Calculated properties

- intermetallic IrPt (I4$_1$/amd, #141), (001)-oriented surface, 3.9 Å film: optPBE-vdW work function φ 5.95 eV
- intermetallic Pt$_6$Ni$_2$Al (C2/m, #12), (100)-oriented surface, 8.1 Å film: DFT-r2SCAN work function φ 4.77 eV